Q: What does DFT (r2SCAN) give for Y4AlGaSi4 in C2/m?
A: The mean separation ⟨d⟩ between aluminum and its 4 closest neighbors is 2.641 Å and the mean separation ⟨d⟩ between gallium and its 4 closest neighbors is 2.655 Å.

Q: What does DFT (r2SCAN) give for Zr$_{4}$Fe$_{4}$AlGa in C2/m?
A: The mean separation ⟨d⟩ between aluminum and its 4 closest neighbors is 2.544 Å and the mean separation ⟨d⟩ between gallium and its 4 closest neighbors is 2.535 Å.

Q: What does hybrid DFT (HSE06) give for Ga$_{2}$Al$_{4}$InP$_{7}$ in Cm?
A: The mean separation ⟨d⟩ between aluminum and its 4 closest neighbors is 2.377 Å and the mean separation ⟨d⟩ between indium and its 4 closest neighbors is 2.520 Å.

Q: What does DFT (r2SCAN) give for AlGa$_{3}$CO$_{4}$ in Cc?
A: The mean separation ⟨d⟩ between aluminum and its 4 closest neighbors is 1.833 Å and the mean separation ⟨d⟩ between gallium and its 4 closest neighbors is 1.907 Å.

Task: estimate the DFT (r2SCAN) result for In$_{3}$Al$_{2}$Sb$_{5}$ in Cm.
Answer: mean separation ⟨d⟩ between aluminum and its 4 closest neighbors 2.691 Å

Task: estimate the DFT (r2SCAN) result for KAlS$_{2}$ in C2/c.
Answer: mean separation ⟨d⟩ between aluminum and its 4 closest neighbors 2.257 Å

Q: What does DFT (PBEsol) give for AlGaTe$_{3}$ in Cc?
A: The mean separation ⟨d⟩ between aluminum and its 4 closest neighbors is 2.638 Å and the mean separation ⟨d⟩ between gallium and its 4 closest neighbors is 2.641 Å.

Q: What does DFT (r2SCAN) give for AlIn2Ga2As5 in Cm?
A: The mean separation ⟨d⟩ between aluminum and its 4 closest neighbors is 2.471 Å and the mean separation ⟨d⟩ between indium and its 4 closest neighbors is 2.625 Å.

Task: estimate the hybrid DFT (HSE06) result for AlIn$_{3}$P$_{2}$Sb$_{2}$ in Cm.
Answer: mean separation ⟨d⟩ between aluminum and its 4 closest neighbors 2.510 Å and mean separation ⟨d⟩ between indium and its 4 closest neighbors 2.699 Å

Task: estimate the r²SCAN+D3(BJ) result for Al$_{3}$GaSe$_{8}$ in P1.
Answer: mean separation ⟨d⟩ between aluminum and its 4 closest neighbors 2.416 Å

Q: What does DFT (r2SCAN) give for Ga$_{3}$Al$_{2}$Bi$_{3}$Sb$_{2}$ in C2?
A: The mean separation ⟨d⟩ between aluminum and its 4 closest neighbors is 2.732 Å.

Task: estimate the hybrid DFT (HSE06) result for Al$_{2}$GaB$_{2}$P$_{5}$ in Cm.
Answer: mean separation ⟨d⟩ between aluminum and its 4 closest neighbors 2.330 Å and mean separation ⟨d⟩ between gallium and its 4 closest neighbors 2.320 Å

Task: estimate the DFT (r2SCAN) result for GaAl3InBAs6 in Cm.
Answer: mean separation ⟨d⟩ between aluminum and its 4 closest neighbors 2.454 Å and mean separation ⟨d⟩ between indium and its 4 closest neighbors 2.562 Å

Task: estimate the DFT (r2SCAN) result for θ-Al2O3 in C2/m.
Answer: mean separation ⟨d⟩ between aluminum and its 4 closest neighbors 1.826 Å

Q: What does DFT (r2SCAN) give for In$_{2}$Al$_{2}$SbAs$_{3}$ in Cm?
A: The mean separation ⟨d⟩ between aluminum and its 4 closest neighbors is 2.522 Å.